DFT results

EAM (force field) predicts that Fe4Co2PtNi (Amm2) (-3.6% [100] uniaxial strain) (remark: doubtful: it relaxed to a cell whose proportions differ from the given one's by over 8%) has a strain energy per atom of 3.988 meV atom⁻¹ and a σ_uniaxial (tensile > 0) of -3.078 GPa.
MACE-MPA-0 (machine-learned potential) predicts that TaWC (C2/m) (-3.6% biaxial strain in the (001) plane) has a strain energy per atom of 64.74 meV atom⁻¹ and an average in-plane stress (σxx + σyy)/2 (tensile > 0) of -21.24 GPa.
EAM (force field) gives FeCoPtNi (Pmmm) (-0.8% biaxial strain in the (001) plane) a strain energy per atom of 0.615 meV atom⁻¹ and an average in-plane stress (σxx + σyy)/2 (tensile > 0) of -1.085 GPa.
GFN1-xTB (tight binding) predicts that Al2PAs (R3m) ((0001) in-plane biaxial strain of +0.5%) has a strain energy per atom of 0.486 meV atom⁻¹ and an average in-plane stress (σxx + σyy)/2 (tensile > 0) of 0.718 GPa.